Simulation summary

| Compound | Space group | Method | Remark | Formation energy from the elements [eV per atom] |
|---|---|---|---|---|
| ZrTi2Pt3GeSi2 | Cm | DFT (PBEsol) | - | -0.98 |
| CdZnGe2Sb4 | I-4, no. 82 | DFT-LDA | - | 0.04 |
| CaCuIn5 | P4/mmm, no. 123 | PET-OMat-S (machine-learned potential) | - | -0.19 |
| RbAgAlF6 | C2, no. 5 | SevenNet-l3i5 (machine-learned potential) | doubtful | -2.66 |